Formula & Space group & Case & Functional & Result \\
\hline
AgPdF4 & - & slab model of the (100) surface, about 11 Å thick ({110} on the underlying tetragonal axes) & OFR2 & work function 6.20 eV \\
Zn8AuMg3 & Cm & neutral magnesium vacancy defect (next to 3 Au, 1 Mg and 12 Zn), 36-atom cell & DFT-r2SCAN & mean outward relaxation of the nearest neighbours around the defect -0.026 Å; maximum atomic displacement in the host lattice 0.236 Å \\
Y4Cu2ZnGa & R-3m & neutral Y vacancy (next to 4 Cu, 3 Ga and 1 Zn), 32-atom cell & DFT-PBEsol & electronic DOS in a window of about ±0.4 eV centered on the Fermi energy 0.821 states/eV per atom \\
NbZrHfS6 & P312 & nanosheet, 1 layer & PBEsol+DMFT & largest long-lived d-shell local moment in the paramagnetic state 0.330 μB; largest equal-time local magnetic moment of any d shell 1.669 μB; mass enhancement factor 1.153 \\